We ran SevenNet-0 (machine-learned potential) on Cs2Pb2Br3I3 (Cmmm) (+0.75% biaxial strain in the (010) plane) and found that its volume is 48.6 Å³ per atom.